Computed values

* LaSc2Cu9 (P63/mmc): DFT-r2SCAN unscreened plasma energy of free electrons 3.69 eV, least unscreened plasma energy over polarisations 3.45 eV, lowest plasmon 12.28 eV, plasmonic quality −ε1/ε2 at 633 nm 0.83, sunlight absorbed by an opaque piece 33 %, daylight through a 10 nm film 39 %
* Ir3PtB3 (R-3): DFT-r2SCAN unscreened plasma energy of free electrons 3.47 eV, least unscreened plasma energy over polarisations 2.33 eV, plasmonic quality −ε1/ε2 at 633 nm 0.16, sunlight absorbed by an opaque piece 40 %, daylight through a 10 nm film 25 %, width of hyperbolic range 0.00 eV
* BaPt2Ga2 (P4/nmm): DFT-r2SCAN unscreened plasma energy of free electrons 4.60 eV, least unscreened plasma energy over polarisations 2.65 eV, lowest plasmon 12.00 eV, plasmonic quality −ε1/ε2 at 633 nm 0.68, sunlight absorbed by an opaque piece 36 %, daylight through a 10 nm film 36 %
* Ti8Al4CN3 (P-3m1): DFT-r2SCAN unscreened plasma energy of free electrons 3.21 eV, least unscreened plasma energy over polarisations 2.20 eV, lowest plasmon 16.10 eV, sunlight absorbed by an opaque piece 48 %, daylight through a 10 nm film 25 %, width of hyperbolic range 0.00 eV
* Y2Pd2In (Immm): DFT-r2SCAN unscreened plasma energy of free electrons 4.09 eV, least unscreened plasma energy over polarisations 2.70 eV, lowest plasmon 11.84 eV, plasmonic quality −ε1/ε2 at 633 nm 0.44, sunlight absorbed by an opaque piece 42 %, daylight through a 10 nm film 38 %
* Pd3CuAg2 (Cmmm): DFT-r2SCAN unscreened plasma energy of free electrons 6.52 eV, least unscreened plasma energy over polarisations 6.20 eV, plasmonic quality −ε1/ε2 at 633 nm 0.55, sunlight absorbed by an opaque piece 34 %, daylight through a 10 nm film 32 %, width of hyperbolic range 0.00 eV
* ScMg5 (Cmmm): DFT-r2SCAN unscreened plasma energy of free electrons 5.21 eV, least unscreened plasma energy over polarisations 4.80 eV, lowest plasmon 11.21 eV, plasmonic quality −ε1/ε2 at 633 nm 0.55, sunlight absorbed by an opaque piece 28 %, daylight through a 10 nm film 22 %
* Y6Ni2Pt (Immm): DFT-r2SCAN unscreened plasma energy of free electrons 1.63 eV, least unscreened plasma energy over polarisations 1.30 eV, lowest plasmon 12.07 eV, plasmonic quality −ε1/ε2 at 633 nm 0.11, sunlight absorbed by an opaque piece 43 %, daylight through a 10 nm film 25 %
* Ca2RhAgC (P4/mmm): DFT-r2SCAN unscreened plasma energy of free electrons 4.55 eV, least unscreened plasma energy over polarisations 2.39 eV, lowest plasmon 5.74 eV, plasmonic quality −ε1/ε2 at 633 nm 0.02, sunlight absorbed by an opaque piece 45 %, daylight through a 10 nm film 37 %
* Mn5GaS8 (F-43m): DFT-r2SCAN unscreened plasma energy of free electrons 1.84 eV, lowest plasmon 1.19 eV, width of clear window above plasmon 0.00 eV, sunlight absorbed by an opaque piece 68 %, daylight through a 10 nm film 61 %, mean interband ε2 from 800 to 2500 nm 11
* Ag2In8Ga3 (Cmmm): DFT-r2SCAN unscreened plasma energy of free electrons 6.07 eV, least unscreened plasma energy over polarisations 5.80 eV, lowest plasmon 11.19 eV, plasmonic quality −ε1/ε2 at 633 nm 1.6, sunlight absorbed by an opaque piece 15 %, daylight through a 10 nm film 14 %
* InTiTe2 (P-3m1): r²SCAN+rVV10 unscreened plasma energy of free electrons 2.63 eV, least unscreened plasma energy over polarisations 2.47 eV, lowest plasmon 15.23 eV, sunlight absorbed by an opaque piece 59 %, daylight through a 10 nm film 37 %, width of hyperbolic range 0.00 eV
* NiAuSn2 (P-3m1): DFT-r2SCAN unscreened plasma energy of free electrons 6.45 eV, least unscreened plasma energy over polarisations 4.97 eV, lowest plasmon 14.48 eV, plasmonic quality −ε1/ε2 at 633 nm 0.32, sunlight absorbed by an opaque piece 33 %, daylight through a 10 nm film 22 %
* MoZn6 (Fm-3m): DFT-r2SCAN unscreened plasma energy of free electrons 3.05 eV, lowest plasmon 14.02 eV, sunlight absorbed by an opaque piece 57 %, daylight through a 10 nm film 29 %, mean interband ε2 from 800 to 2500 nm 12
* Nb4Ru5Al (P4/mmm): DFT-r2SCAN unscreened plasma energy of free electrons 4.28 eV, least unscreened plasma energy over polarisations 2.13 eV, lowest plasmon 14.17 eV, sunlight absorbed by an opaque piece 41 %, daylight through a 10 nm film 13 %, width of hyperbolic range 0.00 eV
* BaCuZnP2 (C2/m): DFT-r2SCAN unscreened plasma energy of free electrons 2.57 eV, least unscreened plasma energy over polarisations 0.94 eV, lowest plasmon 12.83 eV, sunlight absorbed by an opaque piece 66 %, daylight through a 10 nm film 52 %, width of hyperbolic range 0.42 eV